DD-RSH-CAM predicts that ordered Na0.5Li0.5Cl (R-3m) has a theoretical band gap of 9.19 eV.
PBEsol with the dimer method predicts that aluminum ejected from its site in the AlN lattice has a barrier against return of 1.76 eV.
DFT-HSE06 gives polar HfO2 with an O3c vacancy next to Zr and Al (Δμ(O) = −4.4 eV) (remark: Fermi level 2 eV below the conduction edge) a formation energy of 2.84 eV.
DFT-r2SCAN gives La4CaH14 (I4/m) a volume of 11.1 Å³ per atom.